DFT results

[LAK ΔSCF on r2SCAN geometries] amorphous In-Zn oxide (In:Zn = 5:1), nearest metal to an H on metal at an O vacancy holding one H (charge -1; with two electrons trapped on metals) (remark: not checked against measurements; a learned potential made the glass; most sites may ionize in a larger cell; some sites aren't minima in HSE06; most sites are probably less stable than at charge +1): intersite spread in the chemical shift of the In 3d photoelectron binding energy (1σ, restricted to the 11 sites where that atom is In) = 0.31 eV
[LAK ΔSCF on r2SCAN geometries] indium zinc oxide (amorphous, 1 In per 1 Zn), nearest metal to an H on metal at an O vacancy holding one H (charge +1) (remark: not checked against measurements; a learned potential made the glass; some sites include a lasting rearrangement of the glass): intersite spread in the chemical shift of the In 3d photoelectron binding energy (1σ, restricted to the 7 sites where that atom is In) = 0.28 eV
[r2SCAN ΔSCF] indium zinc oxide (amorphous, 1 In per 3 Zn), metal with a share of the trapped electrons at an O vacancy holding one H (charge -1; with two electrons trapped on metals) (remark: not checked against measurements; a learned potential made the glass; most sites may ionize in a larger cell; some sites aren't minima in HSE06; some sites include a lasting rearrangement of the glass; most sites are probably less stable than at charge +1): intersite spread in the chemical shift of the In 3d photoelectron binding energy (1σ, restricted to the 21 sites where that atom is In) = 0.20 eV, intersite spread in the chemical shift of the Zn 2p photoelectron binding energy (1σ, restricted to the 25 sites where that atom is Zn) = 0.22 eV
[LAK ΔSCF on r2SCAN geometries] amorphous In-Ga-Zn oxide (In:Ga:Zn = 2:2:1), metal with a share of the trapped electrons at interstitial H (charge -1; with two electrons trapped on metals) (remark: not checked against measurements; a learned potential made the glass; some sites may ionize in a larger cell; some sites aren't minima in HSE06; some sites include a lasting rearrangement of the glass; most sites are probably less stable than at charge +1): intersite spread in the chemical shift of the In 3d photoelectron binding energy (1σ, restricted to the 40 sites where that atom is In) = 0.24 eV
[r2SCAN ΔSCF] amorphous multicomponent oxide with In, Ga and Zn cations in a mole ratio of 4:1:1, nearest metal to an H on metal at an O vacancy holding one H (charge -1; with two electrons trapped on metals) (remark: not checked against measurements; a learned potential made the glass; most sites may ionize in a larger cell; some sites aren't minima in HSE06; some sites include a lasting rearrangement of the glass; most sites are probably less stable than at charge +1): intersite spread in the chemical shift of the In 3d photoelectron binding energy (1σ, restricted to the 13 sites where that atom is In) = 0.16 eV
[r2SCAN ΔSCF] indium gallium oxide (amorphous, 2 In per 1 Ga), nearest metal to an H on metal at an O vacancy holding one H (charge -1; with two electrons trapped on metals) (remark: not checked against measurements; a learned potential made the glass; most sites may ionize in a larger cell; some sites include a lasting rearrangement of the glass; most sites are probably less stable than at charge +1): intersite spread in the chemical shift of the In 3d photoelectron binding energy (1σ, restricted to the 8 sites where that atom is In) = 0.36 eV
[r2SCAN ΔSCF] amorphous multicomponent oxide with In, Ga and Zn cations in a mole ratio of 3:1:2, metal with a share of the trapped electrons at an O vacancy holding one H (charge -1; with two electrons trapped on metals) (remark: not checked against measurements; a learned potential made the glass; most sites may ionize in a larger cell; some sites aren't minima in HSE06; some sites include a lasting rearrangement of the glass; most sites are probably less stable than at charge +1): intersite spread in the chemical shift of the In 3d photoelectron binding energy (1σ, restricted to the 28 sites where that atom is In) = 0.30 eV